Calculated properties

When EuB2O3F2 (P31m) is calculated with r2SCAN, the enthalpy of formation is -3.12 eV per atom.
When Sr3Ni4Pt2Zn6 (I4/mmm) is calculated with r2SCAN+rVV10, the enthalpy of formation is -0.33 eV per atom.
When LaZr6S8 (R-3) is calculated with PBE, the net magnetic moment μ is 0.00 μ_B/atom.
When LiGdN2H2 (R-3m) is calculated with r2SCAN+rVV10, the net magnetic moment μ is 0.00 μ_B/atom.
We ran r2SCAN on KMnO2 (P-4m2) and found that its net magnetic moment μ is 0.25 μ_B/atom.
When NiCrO3 (P21/c) is calculated with r2SCAN+rVV10, the calculated density is 5.69 g cm⁻³, the energy relative to the most stable decomposition products is 21 meV/atom, the cohesive energy per atom is 5.25 eV per atom and the D(EF) is 0.21 per eV per atom.
When K2Na4O3 (P-3m1) is calculated with r2SCAN+rVV10, the calculated density is 2.43 g cm⁻³ and the cohesive energy per atom is 2.91 eV per atom.
When Ni7O8 (C2/m) is calculated with r2SCAN+U, the enthalpy of formation is -1.10 eV per atom.
We ran PBEsol on TiMo2C2 (Cmc21) and found that its enthalpy of formation is -0.52 eV per atom.
When NbCd3 (Pm-3m) is calculated with r2SCAN, the net magnetic moment μ is 0.00 μ_B/atom.
When Ag2PdCl6 (R-3) is calculated with DD-r2SCANH with spin-orbit coupling, the calculated VBM–CBM gap is 1.93 eV.
When Ca4CoO5 (R-3m) is calculated with r2SCAN+rVV10, the calculated density is 3.93 g cm⁻³, the energy relative to the most stable decomposition products is 59 meV/atom and the cohesive energy per atom is 5.62 eV per atom.
We ran r2SCAN+rVV10 on PtS2Br6 (P-1) (anion: Br) and found that its ΔE_rxn for hydrolytic decomposition yielding HBr is 0.03 eV per H₂O.
When U2GeN2 (I4/mmm) is calculated with r2SCAN, the calculated density is 10.97 g cm⁻³, the energy relative to the most stable decomposition products is 2 meV/atom, the cohesive energy per atom is 6.16 eV per atom and the D(EF) is 0.70 per eV per atom.
We ran HSE06 on K2SiN2 (Ibam) and found that its cell volume per atom is 16.7 Å^3/atom.
When mercury telluride (HgTe) (P4/mcc) is calculated with HSE06, the calculated Eg (direct) is 1.31 eV. Experiment gives HgTe (zincblende, F-43m) a band gap of 0.0 eV (298 K, zero-gap, direct).
We ran r2SCAN on SrTl2 (P63/mmc) and found that its enthalpy of formation is -0.45 eV per atom.
When KLaTc2O6 (R32) is calculated with r2SCAN, the calculated Eg (direct) is 1.49 eV.
When CoF3 (C2/c) (element: Li) is calculated with r2SCAN+U, the average voltage V_ave on Li uptake is 4.81 V and the Li insertion capacity is 112 mAh/g.
When Rh5Pt2Al6 (R-3m) is calculated with r2SCAN, the net magnetic moment μ is 0.00 μ_B/atom.
When sodium lanthanum sulfide (NaLaS2) (I41/amd) is calculated with r2SCANh, the enthalpy of formation is -2.18 eV per atom.
When KBiHfS4 (P21/m) is calculated with r2SCAN+rVV10, the enthalpy of formation is -1.32 eV per atom.
We ran HSEsol on ZrI2Br (Amm2) and found that its cell volume per atom is 37.9 Å^3/atom.
When TlThF5 (P-1) is calculated with DD-r2SCANH with spin-orbit coupling, the calculated VBM–CBM gap is 7.17 eV.